{"formula": "IrV3Zr2", "sg": "R-3m, rhombohedral", "xc": "SevenNet-l3i5 (machine-learned potential)", "second-order elastic constant C44 [GPa]": 24.82, "Poisson's ratio νH in the Hill approximation": 0.455, "vL (polycrystal) [km/s]": 4.855, "shear sound speed (polycrystalline) [km/s]": 1.403, "θD from elastic constants [K]": 186.6}
{"formula": "ZnCaLiF6", "sg": "P312, trigonal", "xc": "DFT-PBEsol", "second-order elastic constant C44 [GPa]": 39.23, "Poisson's ratio νH in the Hill approximation": 0.332, "vL (polycrystal) [km/s]": 5.298, "shear sound speed (polycrystalline) [km/s]": 2.659, "θD from elastic constants [K]": 385.7}